Simulation summary

Crystal, Space group, Case, Method, Remark, Electron effective mass [mₑ], measured
monoclinic Li3AgB4C4, P2/m, -, GGA-PBE, -, 0.27, -
Ge3Si3N8, Pm, "+1.5% biaxial strain in the (001) plane, other dimensions held", GGA-PBEsol, -, 0.34, -
orthorhombic Pb2LaTaO6, Pmm2, at 1.5 GPa, GGA-PBEsol, -, 0.39, -
monoclinic Sn3GeS4, Cm, -, r²SCAN, -, 0.27, -
Mo3S4Se2, -, atomically thin sheet, LDA, -, 0.51, -
CaMnO2, C2/m, -2.4% biaxial strain in the (001) plane, LDA, doubtful, 1.12, -
trigonal CdZnTe2, P3m1, -, GGA-PBE, -, 0.06, -
orthorhombic Cs2Te3, Cmc21, -, r²SCAN, -, 0.43, -
10H-ZnS, -, "-1.5% uniaxial strain along [11-20], other dimensions held", r²SCAN, -, 0.20, unstrained ZnS (phase not stated): electron mass 0.28 m_e (at Γ)
tetragonal Li4SrSe2I2, P4/mmm, -, RPBE, -, 0.55, -
CdSn5S6, Pm, +1.5% biaxial strain in the (010) plane, rVV10, -, 0.31, -
cubic HfO2, -, at 9 GPa, WC, -, 0.75, -
tetragonal MnO2, P42nm, +1% uniaxial strain along [110], r²SCAN, -, 1.29, -
defect chalcopyrite ZnGa2Se4, -, "+3% biaxial strain in the (001) plane, other dimensions held", LDA, -, 0.12, -
tetragonal ScYAl2O6, P4/mmm, -, GGA-PBE, -, 0.72, -
anti-Ruddlesden-Popper Ca4Sb2O, I4/mmm, -0.8% biaxial strain in the (001) plane, GGA-PBEsol, -, 0.19, -